Simulation summary

Calculations on the (11-20) facet of Ag2PdO3 (space group R32, #155) with DFT-r2SCAN (remark: may be polar) yield a surface formation energy of 0.81 J m-2.
With r2SCAN+rVV10, we obtain for CsNaSn2Sb2 (space group R-3m, #166) a net magnetization of 0.00 μ_B/atom.